First-principles data

trigonal AlGaNAs (P3m1), -3% biaxial strain in the (0001) plane, other dimensions held by r2SCAN => mean in-plane stress, positive in tension -7.757 GPa
tetragonal WMoO$_{6}$ (P4mm), -1.2% biaxial strain in the (110) plane by PBEsol => mean in-plane stress, positive in tension -5.551 GPa
orthorhombic W$_{2}$CdMgO$_{6}$ (Pmn2$_{1}$), -3.6% biaxial strain in the (010) plane, other dimensions held by PBEsol => mean in-plane stress, positive in tension -19.19 GPa
tetragonal Mg$_{2}$NaKAs$_{2}$ (P4mm), -1.5% biaxial strain in the (100) plane by PBEsol => mean in-plane stress, positive in tension -1.193 GPa
Hf2GeSiTe2 (P-4m2), +3% biaxial strain in the (001) plane, other dimensions held by PBEsol => mean in-plane stress, positive in tension 6.532 GPa
orthorhombic Sn$_{8}$AuNi (C222), -2% biaxial strain in the (001) plane by PBE => mean in-plane stress, positive in tension -2.481 GPa
wurtzite GaN (P6$_{3}$mc), +1.2% biaxial strain in the (11-20) plane by PBEsol (remark: doubtful) => mean in-plane stress, positive in tension 4.733 GPa
trigonal Hg$_{2}$Cd$_{4}$SeTe$_{5}$ (P3m1), +2.4% biaxial strain in the (0001) plane, other dimensions held by PBEsol => mean in-plane stress, positive in tension 2.131 GPa